First-principles data

At the r2SCAN+rVV10 level, orthorhombic tantalum palladium telluride TaPdTe5 [Cmcm, No. 63] shows an exfoliation energy of 21.4 meV/Å², an exfoliation energy of 88 meV/atom, a layer states at Fermi level of 0.18 per eV per atom, a layer work function of 4.84 eV and a layer thickness between outermost nuclei of 4.43 Å. According to r2SCAN+rVV10, trigonal arsenic triselenide [P-3m1, No. 164] has an exfoliation energy of 19.9 meV/Å², an exfoliation energy of 49 meV/atom, an exfoliation energy from a better stacking of 20.9 meV/Å² and a layer ionisation energy of 5.49 eV. According to r2SCAN+rVV10, rhombohedral scandium(III) selenide [R-3m, No. 166] has an exfoliation energy of 17.7 meV/Å², an exfoliation energy of 46 meV/atom, a layer ionisation energy of 6.68 eV and a layer electron affinity of 4.90 eV. According to r2SCAN+rVV10, monoclinic yttrium chloride [C2/m, No. 12] has an exfoliation energy of 9.3 meV/Å², an exfoliation energy of 47 meV/atom, a layer ionisation energy of 8.74 eV, a layer electron affinity of 3.19 eV and a layer thickness between outermost nuclei of 2.96 Å. At the r2SCAN+U+rVV10 level, orthorhombic Fe3Sb2O4Br4 [Cmce, No. 64] shows an exfoliation energy of 16.5 meV/Å², an exfoliation energy of 58 meV/atom and a layer ionisation energy of 6.24 eV. According to r2SCAN+rVV10, orthorhombic bismuth selenide [Pnma, No. 62] has an exfoliation energy of 24.8 meV/Å², an exfoliation energy of 118 meV/atom and an exfoliation energy without relaxing the layer of 37.2 meV/Å². At the r2SCAN+rVV10 level, monoclinic copper platinum sulfide CuPtS4 [C2/c, No. 15] shows an exfoliation energy of 14.1 meV/Å², an exfoliation energy of 70 meV/atom, an exfoliation energy without relaxing the layer of 17.2 meV/Å², an exfoliation energy from a better stacking of 20.4 meV/Å² and a layer states at Fermi level of 0.46 per eV per atom. According to r2SCAN+rVV10, orthorhombic cobalt iron sulfide CoFeS2 [Aem2, No. 39] has an exfoliation energy of 22.4 meV/Å², an exfoliation energy of 79 meV/atom, a layer step in vacuum level of 0.17 eV and a layer thickness between outermost nuclei of 2.61 Å. At the r2SCAN+rVV10 level, rhombohedral ErTmGeI2 [R3m, No. 160] (remark: 4f levels left out) shows an exfoliation energy of 14.4 meV/Å², an exfoliation energy of 43 meV/atom, a layer step in vacuum level of 0.02 eV and a layer thickness between outermost nuclei of 7.00 Å. At the r2SCAN+rVV10 level, monoclinic titanium iridium telluride Ti2IrTe6 [C2/m, No. 12] shows an exfoliation energy of 21.0 meV/Å², an exfoliation energy of 83 meV/atom, an exfoliation energy from a better stacking of 21.4 meV/Å², a layer states at Fermi level of 0.26 per eV per atom and a layer work function of 4.79 eV. According to r2SCAN+rVV10, triclinic AuSeO3 [P-1, No. 2] has an exfoliation energy of 20.5 meV/Å², an exfoliation energy of 52 meV/atom and a layer ionisation energy of 5.03 eV. At the r2SCAN+rVV10 level, monoclinic TlReOBr4 [C2/m, No. 12] shows an exfoliation energy of 16.6 meV/Å², an exfoliation energy of 69 meV/atom, a layer states at Fermi level of 0.07 per eV per atom, a layer work function of 5.78 eV and a layer thickness between outermost nuclei of 3.57 Å. At the r2SCAN+rVV10 level, CaSn2S5 [Pmmn] shows an exfoliation energy of 15.3 meV/Å², an exfoliation energy of 47 meV/atom, a layer ionisation energy of 6.55 eV and a layer electron affinity of 4.80 eV. According to r2SCAN+rVV10, orthorhombic GaSCl [Pmn21, No. 31] has an exfoliation energy of 14.1 meV/Å², an exfoliation energy of 45 meV/atom, a layer ionisation energy of 7.98 eV, a layer electron affinity of 4.15 eV and a layer thickness between outermost nuclei of 5.43 Å. At the r2SCAN+rVV10 level, TiTaS4 [C2/m] shows an exfoliation energy of 22.3 meV/Å², an exfoliation energy of 74 meV/atom, a layer states at Fermi level of 0.36 per eV per atom, a layer work function of 5.44 eV and a layer thickness between outermost nuclei of 2.97 Å. At the r2SCAN+rVV10 level, monoclinic C16H6CoN10 [P21/c, No. 14] shows an exfoliation energy of 14.2 meV/Å², an exfoliation energy of 26 meV/atom, a layer ionisation energy of 4.86 eV and a layer electron affinity of 3.56 eV. At the r2SCAN+rVV10 level, trigonal lead bismuth selenide Pb2Bi2Se5 [P-3m1, No. 164] shows an exfoliation energy of 18.7 meV/Å², an exfoliation energy of 32 meV/atom and a layer ionisation energy of 5.97 eV. According to r2SCAN+rVV10, CmI3 [R-3] has an exfoliation energy of 11.1 meV/Å², an exfoliation energy of 70 meV/atom and a layer ionisation energy of 6.86 eV. At the r2SCAN+U+rVV10 level, Tl2Co3F8 [C2/m] shows an exfoliation energy of 20.7 meV/Å², an exfoliation energy of 54 meV/atom and an exfoliation energy without relaxing the layer of 25.0 meV/Å². According to r2SCAN+rVV10, C8H7KO2Se [P21/c] has an exfoliation energy of 12.3 meV/Å², an exfoliation energy of 10 meV/atom, a layer ionisation energy of 4.32 eV and a layer electron affinity of 1.27 eV. According to r2SCAN+U+rVV10, trigonal manganese(II) fluorosulfate [P-3, No. 147] has an exfoliation energy of 11.7 meV/Å², an exfoliation energy of 24 meV/atom, a layer ionisation energy of 7.22 eV and a layer electron affinity of 1.73 eV. According to r2SCAN+rVV10, BiGaTe [Cm] has an exfoliation energy of 34.6 meV/Å², an exfoliation energy of 157 meV/atom, a layer step in vacuum level of 1.46 eV and a layer thickness between outermost nuclei of 5.63 Å. According to r2SCAN+rVV10, monoclinic C20H12Ag2O4 [C2/c, No. 15] has an exfoliation energy of 13.6 meV/Å², an exfoliation energy of 19 meV/atom, a layer ionisation energy of 5.02 eV, a layer electron affinity of 2.32 eV and a layer thickness between outermost nuclei of 9.29 Å. At the r2SCAN+rVV10 level, orthorhombic C4H8AgNO2S [P212121, No. 19] shows an exfoliation energy of 21.5 meV/Å², an exfoliation energy of 35 meV/atom, a layer step in vacuum level of 0.33 eV, a layer thickness between outermost nuclei of 5.11 Å and a layer spacing in the crystal of 5.69 Å. At the r2SCAN+rVV10 level, trigonal Gd2PbAt2 [P-3m1, No. 164] shows an exfoliation energy of 14.0 meV/Å², an exfoliation energy of 48 meV/atom and an exfoliation energy from a better stacking of 14.4 meV/Å². According to r2SCAN+rVV10, ZrNI [R-3m] has an exfoliation energy of 18.2 meV/Å², an exfoliation energy of 37 meV/atom and a layer ionisation energy of 5.44 eV. At the r2SCAN+rVV10 level, rhombohedral intermetallic Ba2PdSn [R3m, No. 160] shows an exfoliation energy of 24.7 meV/Å², an exfoliation energy of 119 meV/atom, a layer states at Fermi level of 0.32 per eV per atom, a layer work function of 2.39 eV and a layer thickness between outermost nuclei of 4.04 Å. At the r2SCAN+rVV10 level, UHTeBr [R3m] shows an exfoliation energy of 18.1 meV/Å², an exfoliation energy of 60 meV/atom, a layer step in vacuum level of 0.91 eV and a layer net moment of 2 μB per formula unit. At the r2SCAN+rVV10 level, PaICl [C2/m] shows an exfoliation energy of 17.4 meV/Å², an exfoliation energy of 67 meV/atom and a layer ionisation energy of 4.35 eV. According to r2SCAN+rVV10, orthorhombic aluminum oxychloride [Pca21, No. 29] has an exfoliation energy of 11.0 meV/Å², an exfoliation energy of 25 meV/atom, a layer ionisation energy of 8.47 eV, a layer electron affinity of 3.41 eV and a layer thickness between outermost nuclei of 5.49 Å. According to r2SCAN+rVV10, tetragonal hafnium niobium telluride Hf2NbTe2 [I4/mmm, No. 139] has an exfoliation energy of 29.3 meV/Å², an exfoliation energy of 78 meV/atom, a layer states at Fermi level of 0.45 per eV per atom, a layer work function of 4.00 eV and a layer thickness between outermost nuclei of 5.96 Å. At the r2SCAN+rVV10 level, monoclinic BiSbTe3 [P2/m, No. 10] shows an exfoliation energy of 19.5 meV/Å², an exfoliation energy of 63 meV/atom and a layer ionisation energy of 5.32 eV.